First-principles data

1. LiLaTc2O6 (space group R-3): DFT-r2SCAN mean atomic volume 12 Å^3/atom
2. Ba₃Hf₂O₇ (space group I4/mmm): HSE06+D3 formation energy per atom -3.5 eV per atom
3. Li₆LuSb₃ (space group R3̄m): r²SCAN+rVV10 mean atomic volume 19 Å^3/atom
4. W₂Te₃S (space group R3m): r²SCAN+rVV10 magnetic moment per atom 0.0 μ_B/atom
5. LiZnN (space group F4̄3m): DFT-r2SCAN crystallographic density Dx 4.96 g/cm^3, decomposition energy (negative if stable) -94 meV per atom; vs lab value: density = 4.61 g/cm³ (antifluorite type)
6. LiCaP (space group P-62m): DFT-PBE magnetic moment per atom 0.0 μ_B/atom
7. NbNI (space group P4/nmm): r²SCAN+rVV10 formation energy per atom -0.8 eV per atom
8. BaV₂O₆ (space group C2/m): r²SCAN+rVV10 crystallographic density Dx 4.61 g/cm^3, decomposition energy (negative if stable) 65 meV per atom, crystal binding energy relative to isolated atoms 6.05 eV per atom
9. Ba2NiTaO6 (space group Fm-3m): r²SCAN+U crystallographic density Dx 7.73 g/cm^3, decomposition energy (negative if stable) 68 meV per atom, D(EF) 0.17 per eV per atom
10. Cu2HgSiS4 (space group I-4): r²SCAN+rVV10 mean atomic volume 19 Å^3/atom
11. Pb₂CuF₆ (space group I4/mmm): DFT-r2SCAN magnetic moment per atom 0.1 μ_B/atom
12. NaCaMn2O4 (space group C2/m): DFT-r2SCAN mean atomic volume 11 Å^3/atom
13. LiMo₂BO₈ (space group P2): DFT-r2SCAN crystallographic density Dx 3.91 g/cm^3, crystal binding energy relative to isolated atoms 5.67 eV per atom
14. TiBe₂ZnGe₂ (space group P4mm): r²SCAN+rVV10 crystallographic density Dx 5.61 g/cm^3, crystal binding energy relative to isolated atoms 3.78 eV per atom, D(EF) 0.396 per eV per atom
15. LuCl₃ (space group P6₃/mmc): DFT-r2SCAN formation energy per atom -2.5 eV per atom; vs lab value: LuCl3 (C2/m): formation enthalpy = -226 kcal/mol, or -2.45 eV/atom (298 K, critical evaluation of experiments)
16. Na2LaBiTe4 (space group P2/m): HSE06+D3 computed energy band gap 1.8 eV